Measurements on undoped GeS (Pnma) find a band gap of 1.8 eV (300 K). According to hybrid DFT (HSE06), a vanadium-on-Ge substitution in orthorhombic germanium monosulfide in Pnma (1 of 16 replaced) (remark: doubtful) has a calculated widest DOS gap near the Fermi level EF of 1.701 eV.
According to r²SCAN-L, Sc substituting for Ta (site 2 of 4) in Ta8RuAlC6 in P-6m2 (12.5% Sc) has a D(E) averaged from about 0.4 eV below to about 0.4 eV above EF of 0.375 states/eV per atom.
According to HSE03, a neutral P-on-Fe antisite in SrFe2P4 in I4/mmm (28-atom cell) has a D(E) averaged from about 0.4 eV below to about 0.4 eV above EF of 0.370 states/eV per atom.
At the SCAN+rVV10 level, a neutral Sb vacancy (site 3 of 3) in Ga2B4As3Sb3 in P3m1 (36-atom cell, from the pure elements) (remark: doubtful: it includes the strain energy of another functional's geometry) shows a defect formation enthalpy ΔHf of 2.34 eV.
At the hybrid DFT (HSE06) level, the Al(Zn) defect (9-fold site) in Pt₂Zn₃Sn₂ in P6₃/mmc (1 of 18 replaced) (remark: doubtful: it includes the strain energy of another functional's geometry) shows a substitutional energy of -0.63 eV.
According to rMS-RPBEl, the Cuᵢ⁰ defect in Ti₄CuGaN₂ in P-6m2 (32 atoms/cell) has a D(E) averaged from about 0.4 eV below to about 0.4 eV above EF of 0.546 states/eV per atom.
According to r²SCAN+rVV10, the (10-10) surface plane of Mn₃Cu₄Ge₂ in P-62m (film 12.0 angstroms in thickness) has a D(E) averaged from about 0.2 eV below to about 0.2 eV above EF of 0.377 states/eV per atom, a spin polarisation in the vicinity of the Fermi level of -12.78 % and a largest local spin magnetic moment μ_spin of 4.054 μ_B.
According to hybrid DFT (HSE06), the (1 0 0) surface plane of scheelite-type cesium pertechnetate in I4₁/a (film 9.0 angstroms in thickness) has a calculated band-gap energy of 4.65 eV.
According to DFT (r2SCAN), Ta₃Nb₂Pt in Cmmm has an E_f of -0.28 eV/atom.
According to r²SCAN+SOC, a 2D form of In₄S₂Se₃Te (remark: doubtful) has an electron affinity (EA) of 5.45 eV.
At the DFT (r2SCAN) level, the (001) surface of orthorhombic YFeO3 in Pnma (7.7 Å film) (remark: doubtful) shows a surface energy per unit area of 1.37 J/m2.
At the hybrid DFT (HSE06) level, Co substituting for Ni (next to 2 Ni and 10 Pt) in Pt13Ni3 in Amm2 (1 in 6) shows a D(E) averaged from about 0.4 eV below to about 0.4 eV above EF of 0.567 states/eV per atom, a spin polarisation in the vicinity of the Fermi level of -18.36 %, a net magnetic moment of the simulation cell (spin only) of 17.97 μ_B and a largest local spin magnetic moment μ_spin of 2.503 μ_B.
According to PET-OMat-S (machine-learned potential), Fe2NiAs in I4/mmm has an average volume per atom of 12.2 A^3/atom.
At the HSE03 level, the (11-20) surface plane of VSnO₂ in R-3m (film 7.6 angstroms in thickness) shows a calculated band-gap energy of 0.00 eV.
At the optB86b-vdW level, a 2D form of ThNAt in P4/nmm (1L nanosheet) (remark: doubtful: it includes the strain energy of another functional's geometry) shows an E_f of -1.84 eV/atom.
According to DFT-PBEsol, the (0 1 0) surface plane of CuHg₂InSe₄ in Cm (film 8.4 angstroms in thickness) has a calculated band-gap energy of 0.59 eV.